Q: What does rev-vdW-DF2 give for Ta5Hg (P4/mmm)?
A: The lowest optical phonon frequency at Γ (imaginary shown as negative) is 39.20 cm⁻¹.

Q: What does DD-RSH-CAM+SOC give for FrAu₃S₂ (P-3m1, trigonal) (at the lattice parameters of FrAg₃S₂)?
A: The calculated lowest direct band-gap energy E_dir is 3.097 eV.